Computed values

Crystal  Space group  Method  Remark  Result
orthorhombic CoO₃Rb₂  Cmce  DFT-HSE06  -  largest site-resolved magnetic moment 2.96 μB; μ_0M 0.00 T; energy by which FM order is favored over the best competing order -200 meV per magnetic atom
MgFeInO4  P21/m  r²SCAN+U  -  largest site-resolved magnetic moment 3.79 μB; μ_0M 0.00 T; energy by which FM order is favored over the best competing order -90.9 meV per magnetic atom
orthorhombic BaCoTe₃  Pbcm  DFT-r2SCAN  -  largest site-resolved magnetic moment 2.17 μB; μ_0M 0.00 T; energy by which FM order is favored over the best competing order -64 meV per magnetic atom
Y2RuO7  P4/mbm  r²SCAN+rVV10  -  largest site-resolved magnetic moment 0.86 μB; μ_0M 0.00 T; Fermi-level spin polarization magnitude 83 %; energy by which FM order is favored over the best competing order 15 meV per magnetic atom
orthorhombic O₂PdTi  Cmcm  r²SCAN+U  the magnetic order is undecided  largest site-resolved magnetic moment 0.37 μB; μ_0M 0.08 T; Fermi-level spin polarization magnitude 40 %; energy by which FM order is favored over the best competing order 0.0 meV per magnetic atom
monoclinic Fe₁₀MgO₂₄V₆  C2/m  DFT-r2SCAN  -  largest site-resolved magnetic moment 3.60 μB; μ_0M 0.00 T; Fermi-level spin polarization magnitude 71 %; energy by which FM order is favored over the best competing order -214 meV per magnetic atom
rhombohedral Ca₄O₅Ti  R3̄m  r²SCAN+U  -  largest site-resolved magnetic moment 1.30 μB; μ_0M 0.00 T
monoclinic HfMo₂O₅  C2/m  DFT-r2SCAN  the magnetic order is undecided  largest site-resolved magnetic moment 0.43 μB; μ_0M 0.07 T; Fermi-level spin polarization magnitude 58 %; energy by which FM order is favored over the best competing order -2 meV per magnetic atom
Ba3Ir2O9  P63/mmc  DFT-r2SCAN  the magnetic order is undecided  largest site-resolved magnetic moment 0.95 μB; μ_0M 0.00 T
cubic FeGaIr₂  Fm3̄m  DFT-r2SCAN  -  largest site-resolved magnetic moment 3.40 μB; μ_0M 0.97 T; Fermi-level spin polarization magnitude 69 %; energy by which FM order is favored over the best competing order 96 meV per magnetic atom
monoclinic Bi₂IrO₅  C2/c  r²SCAN+rVV10  the magnetic order is undecided  largest site-resolved magnetic moment 0.26 μB; μ_0M 0.00 T; Fermi-level spin polarization magnitude 0.00 %; energy by which FM order is favored over the best competing order -1 meV per magnetic atom
monoclinic GeNbO  P2₁/c  DFT-r2SCAN  the magnetic order is undecided  largest site-resolved magnetic moment 0.07 μB; μ_0M 0.01 T; Fermi-level spin polarization magnitude 16 %; energy by which FM order is favored over the best competing order 0.0 meV per magnetic atom
triclinic O₇Si₂V₂  P1̄  r²SCAN+U  -  largest site-resolved magnetic moment 1.55 μB; μ_0M 0.00 T; energy by which FM order is favored over the best competing order -4 meV per magnetic atom
orthorhombic Fe₃IrPd₂  Cmmm  DFT-r2SCAN  -  largest site-resolved magnetic moment 3.32 μB; μ_0M 0.00 T; Fermi-level spin polarization magnitude 0.00 %; energy by which FM order is favored over the best competing order -33 meV per magnetic atom
monoclinic B₄Fe₃O₁₆Pb₄Sc  P2₁/c  r²SCAN+U+rVV10  -  largest site-resolved magnetic moment 3.95 μB; μ_0M 0.16 T; energy by which FM order is favored over the best competing order -25 meV per magnetic atom
orthorhombic GdN₄NbSi  Fddd  DFT-r2SCAN  the magnetic order is undecided  largest site-resolved magnetic moment 6.94 μB; μ_0M 0.00 T; energy by which FM order is favored over the best competing order 0.0 meV per magnetic atom
FeMo2O4  I41/amd  r²SCAN+U  the magnetic order is undecided  largest site-resolved magnetic moment 3.37 μB; μ_0M 0.00 T
monoclinic IrNaNdO₆Pb  P2₁  DFT-r2SCAN  4f moments left out  largest site-resolved magnetic moment 1.00 μB; μ_0M 0.00 T; energy by which FM order is favored over the best competing order -109 meV per magnetic atom
orthorhombic Co₅Mn₂Sb  Amm2  DFT-r2SCAN  -  largest site-resolved magnetic moment 3.56 μB; μ_0M 1.79 T; Fermi-level spin polarization magnitude 12 %; energy by which FM order is favored over the best competing order 126 meV per magnetic atom
VCuSi2  C2  DFT-r2SCAN  the magnetic order is undecided  largest site-resolved magnetic moment 0.72 μB; μ_0M 0.06 T; Fermi-level spin polarization magnitude 12 %
orthorhombic Ba₂CuO₃  Immm  r²SCAN+U  -  largest site-resolved magnetic moment 0.50 μB; μ_0M 0.00 T
orthorhombic BiLaSiV₃  Amm2  DFT-r2SCAN  -  largest site-resolved magnetic moment 1.69 μB; μ_0M 0.07 T; Fermi-level spin polarization magnitude 22 %
tetragonal Al₄Co₂Ir  P4/mmm  DFT-r2SCAN  the magnetic order is undecided  largest site-resolved magnetic moment 0.46 μB; μ_0M 0.00 T; Fermi-level spin polarization magnitude 0.00 %; energy by which FM order is favored over the best competing order -1 meV per magnetic atom
Y3Fe4Ge2Si4  Cmmm  DFT-r2SCAN  the magnetic order is undecided  largest site-resolved magnetic moment 2.09 μB; μ_0M 0.00 T; Fermi-level spin polarization magnitude 0.00 %; energy by which FM order is favored over the best competing order -1 meV per magnetic atom